ordered Mg0.75Hg0.25S0.25Se0.75 in Pm
functional: r2SCAN
V/N: 26.1 A^3/atom

InBiSi2O7 in C2
functional: rVV10
remark: doubtful: it includes the strain energy of another functional's geometry
ΔE_f: -2.31 eV per atom

LaAlO3 in P21/m
functional: RPA@r²SCAN
ΔE_f: -3.51 eV per atom
experiment: La2Al2O6 (R-3c): formation enthalpy -3588 kJ/mol, or -3.7185 eV/atom (298 K)

SrAuBi in R3m
functional: HSE06
remark: doubtful: it includes the strain energy of another functional's geometry
ΔE (vs. P-6m2 phase): 5.74 meV/atom